| crystal | symmetry | case | functional | result |
|---|---|---|---|---|
| HgCd7Se8 | P3m1 | - | Stillinger-Weber (force field) | lowest zone-centre optic mode frequency (negative when imaginary) 24.21 1/cm |
| Ca2OsKO6 | Fm-3m | - | MACE-MPA-0 (machine-learned potential) | lowest zone-centre optic mode frequency (negative when imaginary) -254.1 1/cm |
| NbTi2Zr4N7 | R-3m | - | MACE-MPA-0 (machine-learned potential) | lowest zone-centre optic mode frequency (negative when imaginary) 73.99 1/cm |
| Al4P2AsSb | Amm2 | - | DFT-PBE | lowest zone-centre optic mode frequency (negative when imaginary) 59.35 1/cm |
| Al2GaInSb4 | Pmm2 | P = 3 GPa | DFT-PBEsol | lowest zone-centre optic mode frequency (negative when imaginary) 34.12 1/cm |
| alpha-quartz silica | P3121 | (0001) plane strained biaxially by -1.5%, remaining dimensions unchanged | non-SCC DFTB (tight binding) | lowest zone-centre optic mode frequency (negative when imaginary) 118.4 1/cm |
| TlAlF4 | P4/mmm | - | DFT-PBEsol | lowest zone-centre optic mode frequency (negative when imaginary) 10.14 1/cm; average high-frequency dielectric constant 2.828 |
| Ga2TeSe | P-6m2 | (0001) biaxial strain, ε = +2.4% | PBE+D3(BJ) | lowest zone-centre optic mode frequency (negative when imaginary) 20.74 1/cm |